{"formula": "V_O–2H complex near the Al2O3/In0.5Ga0.5As(110) interface", "case": "on the amorphous Al2O3 side, 0.3 Å from interface 1 between Al2O3 and the top (110) face of In0.5Ga0.5As", "xc": "r²SCAN", "remark": "one site in one model; includes a wider rearrangement of the stack; not checked against measurements", "binding energy (positive if bound) relative to 2 separate atoms of interstitial H 6.0 Å into the amorphous Al2O3 (Fermi level at the VBM of In0.5Ga0.5As) [eV]": 0.06, "binding energy (positive if bound) relative to 2 separate atoms of interstitial H 6.0 Å into the amorphous Al2O3 (Fermi level at mid-gap of In0.5Ga0.5As) [eV]": -0.32, "binding energy (positive if bound) relative to 2 separate atoms of interstitial H 6.0 Å into the amorphous Al2O3 (Fermi level at the CBM of In0.5Ga0.5As) [eV]": -0.70}